With DFT (r2SCAN), we obtain for MnFe4Co5 (P4/m) a misfit strain for the best simple symmetry-preserving match to MgAl2O4(001) of 10.2 %. Calculations on Co2FeAl (Fm-3m) with DFT (r2SCAN) yield a misfit strain for the best simple symmetry-preserving match to MgAl2O4(001) of 1.0 %. Calculations on MnNiZn (P4/mmm) with DFT (r2SCAN) yield a misfit strain for the best simple symmetry-preserving match to MgAl2O4(001) of 5.5 %.